DFT results

HSE06 run on Ir2Si(110) slab (Fm-3m, No. 225), thickness t = 11.9 Å finished: work function Φ = 5.10 eV
r²SCAN+rVV10 run on Mn6Ge2P (P-62m), (10-10) surface, 10.9 Å film finished: work function Φ = 4.34 eV
HSE06 run on MgHf4N5(100) slab (I4/m, No. 87), thickness t = 10.6 Å finished: work function Φ = 2.35 eV
PBEsol run on AgAsS(001) slab (Pnma, No. 62), thickness t = 8.9 Å finished: work function Φ = 4.75 eV
r²SCAN+SOC run on Ta4In(001) slab (I4/m, No. 87), thickness t = 3.5 Å finished: work function Φ = 3.47 eV
PBEsol run on HfFeGe (I4/mmm), (100) surface, 7.5 Å film finished: work function Φ = 4.47 eV
LDA run on TiTaNbIr(110) slab (F-43m, No. 216), thickness t = 11.2 Å finished: work function Φ = 4.16 eV
HISS run on YGe3(110) slab (Cmcm, No. 63), thickness t = 3.9 Å finished: work function Φ = 3.29 eV
r2SCAN run on Co2NiAl4 (R3m), (11-20) surface, 6.8 Å film finished: work function Φ = 4.27 eV
r2SCAN run on Ca2AlF8(100) slab (C2/m, No. 12), thickness t = 8.8 Å finished: work function Φ = 8.04 eV
r2SCAN run on Y3RhPd2In2Sn(010) slab (Amm2, No. 38), thickness t = 19.7 Å finished: work function Φ = 3.53 eV
LDA run on Ag3Cu(11-20) slab (P-6m2, No. 187), thickness t = 8.4 Å finished: work function Φ = 4.63 eV